Simulation summary

Task: estimate the HSE06 hybrid DFT result for InLi4NaO4 (P2/c, No. 13).
Answer: calculated least direct gap 4.72 eV

Q: What does r2SCAN meta-GGA give for Y3Al4SbSe12 (Pm)?
A: The electronic permittivity by r2SCAN is 6.28.

Task: estimate the PBEsol, with HSE06's band energies result for CsLuO2 (R-3m) (carriers: electrons).
Answer: electron mobility from full matrix elements, along the best axis 85 cm²/(V s), electron mobility in the basal plane, where the crystal is tetragonal, trigonal or hexagonal 85 cm²/(V s), electron mobility along c, where the crystal is tetragonal, trigonal or hexagonal 38 cm²/(V s), weighted electron mobility, the mobility times the density-of-states mass to the power 3/2 87 cm²/(V s), momentum relaxation time of electrons 19 fs and size of the Seebeck coefficient with 10¹⁸ electrons per cm³, by that model 490 μV/K

Task: estimate the r2SCAN meta-GGA result for CsO12Se2V3 (P63, No. 173).
Answer: net magnetic moment 0.00 μB per atom